monoclinic strontium orthosilicate by optB86b-vdW (remark: doubtful: it includes the strain energy of another functional's geometry) → formation energy -3.26 eV per atom [lab value: formation enthalpy = -2329 kJ/mol (monoclinic)]
Co11Cu3 intermetallic (space group #187) by r2SCAN+rVV10 (remark: doubtful: it includes the strain energy of another functional's geometry) → formation energy 0.06 eV per atom
ordered GaP0.5Sb0.5 (space group #26) by PBEsol → formation energy -0.21 eV per atom
MnFe6Pt3Ni4 intermetallic (space group #99) by LDA (remark: doubtful: it includes the strain energy of another functional's geometry) → formation energy 0.04 eV per atom
SrAsP2 (space group #2) by r2SCAN → formation energy -0.74 eV per atom
LaScVAsO8 (space group #119) by PBEsol → formation energy -2.61 eV per atom
W2Ga2Al7 intermetallic (space group #12) by PBEsol → formation energy -0.06 eV per atom
Zr4NbGa3 (space group I4/mcm) by r2SCAN+SOC → formation energy -0.58 eV per atom
LaPd8In2 (space group P-1) by PBEsol (remark: doubtful: it relaxed to a cell whose proportions differ from the given one's by over 8%) → formation energy -0.52 eV per atom
HfTaSe2Te2 (space group #12), two-dimensional structure, 1 layer by SevenNet-0 (machine-learned potential) (remark: doubtful: it includes the strain energy of another functional's geometry) → formation energy -0.81 eV per atom
gamma′-trinickel aluminide (space group #221) by MACE-MPA-0 (machine-learned potential) → formation energy -0.43 eV per atom [lab value: formation enthalpy = -150.8 kJ/mol, or -0.3907 eV/atom (α')]
InPS3 (space group Immm) by HSE06 → formation energy -0.29 eV per atom
ordered CsCl0.75Br0.25 (space group #139) by MACE-MPA-0 (machine-learned potential) → formation energy -2.03 eV per atom
YOs2Si2 (space group I4/mmm) by PBEsol → formation energy -0.74 eV per atom
strontium indium aluminum telluride (SrInAlTe4) (space group #125) by PET-MAD-S 1.6+D3(BJ) (machine-learned potential) → formation energy -0.98 eV per atom
vanadium nickel silicide (VNi2Si3) (space group #115) by MS-PBEl (remark: doubtful: it includes the strain energy of another functional's geometry) → formation energy -0.29 eV per atom
La3IrNi2Zn3 intermetallic (space group #189) by HSE06 (remark: doubtful: it includes the strain energy of another functional's geometry) → formation energy -0.45 eV per atom
Ca3LaAl8 intermetallic (space group #160) by vdW-DF-cx (remark: doubtful: it includes the strain energy of another functional's geometry) → formation energy -0.40 eV per atom
LaAg8Te6 (space group R-3) by HSE06 (remark: doubtful: it includes the strain energy of another functional's geometry) → formation energy -0.39 eV per atom
La2Pd4As3Te (space group #115) by PBEsol → formation energy -0.90 eV per atom
MoWPt4Si6 (space group Pm) by LDA (remark: doubtful: it includes the strain energy of another functional's geometry) → formation energy -0.64 eV per atom
YAgCuIn intermetallic (space group #216) by HSE06 (remark: doubtful: it includes the strain energy of another functional's geometry) → formation energy -0.41 eV per atom
Hf6MnZn5 (space group Immm) by vdW-DF-cx (remark: doubtful: it includes the strain energy of another functional's geometry) → formation energy -0.20 eV per atom
vanadium tin selenide (VSn2Se6) (space group #148) by TM (remark: not the ground state; doubtful: it includes the strain energy of another functional's geometry) → formation energy -0.47 eV per atom
WMo3P6Sb2 (space group Cm) by r2SCAN+rVV10 (remark: doubtful: it includes the strain energy of another functional's geometry) → formation energy -0.32 eV per atom
Au2Cu8Ge (space group C2/m) by r2SCAN+SOC → formation energy 0.04 eV per atom
ordered InTe0.75S0.25 (space group #6) by WC (remark: doubtful: it includes the strain energy of another functional's geometry) → formation energy -0.31 eV per atom
ordered TaNiGe0.5Si0.5 (space group #26) by PBEsol → formation energy -0.63 eV per atom
Ca2Ag3AuGe2S4Se4 (space group #3) by PET-MAD-S 1.6 (machine-learned potential) (remark: doubtful: it relaxed to a cell whose proportions differ from the given one's by over 8%) → formation energy -0.76 eV per atom
ordered Hg0.2Zn0.8S0.2Te0.7Se0.1 (space group #5) by PBEsol → formation energy -0.40 eV per atom
Hf4Fe2PdPtSb4 (space group #82) by PET-OMat-S (machine-learned potential) → formation energy -0.67 eV per atom
ordered Hf1.5Ti0.5Pd (space group #99) by PBEsol → formation energy -0.50 eV per atom